Simulation summary

gas-phase formation of WH$_4$F$_2$ and BH$_2$F from WH$_3$F$_3$ and BH$_3$ via ligand exchange by PBE0-D3(BJ)//ωB97X-D3(BJ) (remark: not checked against measurements) => enthalpy of reaction at 298 K -34.7 kJ mol⁻¹
dissociation of SiH$_3$CH$_3$* into CH$_3$* and SiH$_3$* on the Si-terminated TaSi$_2$(10$\bar{1}$2) slab precovered by CH$_3$O at 7.9 per nm², slab cell with a surface area of 1.53 nm² by harmonic transition-state theory on r²SCAN+rVV10//rev-vdW-DF2 (remark: the same calculation in rev-vdW-DF2 missed its lab check on clean surfaces' barriers; the layer has a lower arrangement that the search missed; the barrier may be too high, as the path starts above the reactants' lowest state; the surface itself rearranges; counts from the reactant's rearranged layer; the top may be too high, as its layer is in a higher form than the reactant's; the search may have missed a lower arrangement of the layer; may include a further rebuilding of the surface) => log10 of the unblocked reaction probability per gas-surface encounter at 300 °C (no blocking by the layer) -34.0
diffusion of the pair of substitutional Ag and a vacancy on Al sites along the Σ5 (310)[001] symmetric tilt grain boundary in L12 Al3Sc by RPBE (remark: not checked against measurements) => activation energy for migration along [001] 0.97 eV, activation energy for migration along [1$\bar{3}$0] 2.21 eV, lowest activation energy for migration along the boundary minus that in the bulk 0.01 eV, migration barrier in the easiest direction minus the bulk's, plus the segregation energy -1.25 eV
step Ir(CH$_2$CHCH$_2$)$_3$* + O* → Ir(CH$_2$CHCH$_2$)$_2$(CH$_2$CCH$_2$)* + OH* on Ir(111) with a preadsorbed O coverage of 7.4 nm⁻², slab cell with a surface area of 1.61 nm² by optB88-vdW//rev-vdW-DF2 (remark: the same calculation in rev-vdW-DF2 missed its lab check on clean surfaces' barriers; the barrier may be too low, as DFT didn't follow the whole path) => activation barrier with respect to the separately adsorbed reactants 0.64 eV
Cl at the Σ9 (221)[1-10] symmetric tilt grain boundary in bcc W, one solute atom per 0.90 nm² by PBEsol (remark: only its sign in r2SCAN was checked against measurements) => change in ideal work of separation per segregant atom, Rice-Wang thermodynamic model, segregant remaining at its as-fractured site (negative if embrittling) -3.36 eV
monoclinic hafnium(IV) oxide, lithium-titanium pair (Li$_\text{i}$–Ti$_\text{Hf}$), charge 0, spin 1/2, about C1 symmetry, nucleus: O with 1 Ti at 2.12 Å and 3 Hf at 2.13 to 2.22 Å, 2.12 Å from the atom with the most spin by r²SCAN on HSE06 geometries => nuclear quadrupole coupling constant of ¹⁷O 0.87 MHz, integrated spin magnetization in the atom's Voronoi volume 0.014 electrons
the reaction Si3H8* → SiH3SiH2SiH2* + H* on Ni/Si-terminated NiSi(111) precovered with 6.9 Cl per nm², 1.16 nm² cell by RPBE//rev-vdW-DF2 (remark: an adsorbed state may be short-lived; the reactant is unbound in this method, so this means little) => activation energy from the adsorbed reactant 0.40 eV
gallium zinc oxide (amorphous, 2 Ga per 1 Zn), O atom (bonded to 2 Ga and 1 Zn; 2.91 Å from the defect) (the lower in coupling of 2 such) at an O vacancy with two H 3.4 and 5.8 Å away (charge +2; as one H on metal and a hydroxyl; the missing O was bonded to 2 Ga and 1 Zn; the metals nearest to the vacant site are Ga at 1.7 Å, Ga at 2.0 Å, Zn at 2.2 Å, Ga at 3.3 Å and Zn at 3.4 Å) by r2SCAN (remark: such values missed their lab check; a learned potential made the glass; includes a lasting rearrangement of the glass) => NQCC C_Q for ¹⁷O 4.85 MHz, quadrupolar asymmetry 0.38
amorphous phase of In-Ga-Zn-O with 1:2:1 cation stoichiometry, O atom (bonded to 2 In and 2 Ga at 2.01 to 2.34 Å), no defects, quench #7 by HSE06 on r²SCAN geometries (remark: such values missed their lab check; a learned potential made the glass; the sign means little, as η is near 1) => NQCC C_Q for ¹⁷O -1.83 MHz
Ga$_2$O$_3$ in the amorphous phase, O atom (bonded to 3 Ga; 3.68 Å from the defect) at interstitial H (charge +1; as a hydroxyl; nearest metals Ga at 2.5 Å, Ga at 2.5 Å, Ga at 2.7 Å, Ga at 2.9 Å and Ga at 3.1 Å) by LAK on r²SCAN geometries (remark: such values missed their lab check; a learned potential made the glass) => NQCC C_Q for ¹⁷O 4.38 MHz
one Pb atom on free-standing monolayer GaSe with one Se vacancy in the upper face, at the transition state for passing through by r²SCAN+rVV10 => height relative to the layer mid-plane (negative below) -0.19 angstrom, Bader partial charge of lead 0.63 e, Hirshfeld spin moment of Pb 0.00 μ_B, net spin magnetization 0.0 μ_B, closest Pb–Ga distance 2.71 angstrom, closest Pb–Se distance 2.77 angstrom
amorphous phase of In-Ga-Zn-O with 1:4:1 cation stoichiometry, Zn atom (with a share of the trapped electrons; neighbours O at 2.00, 2.00, 2.23 and 2.39 Å; nearest metal Ga at 2.33 Å; 2.39 Å from the defect) at interstitial H (charge -1; as a hydroxyl; nearest metals Zn at 2.4 Å, Ga at 2.5 Å, Zn at 2.6 Å, Ga at 2.6 Å and In at 3.1 Å) by LAK on r²SCAN geometries (remark: such values missed their lab check; a learned potential made the glass; metals trap two of the electrons, and in HSE06 such forms are almost never as stable as charge +1; includes a lasting rearrangement of the glass) => ⁶⁷Zn quadrupole coupling constant (C_Q) 21.0 MHz, quadrupolar asymmetry 0.64